Calculated properties

The (11-20) facet of Fe5Co (P-3m1, trigonal) (5.9 Å film) was studied in vdW-DF2, where its magnetic moment equals 2.35 μB per atom.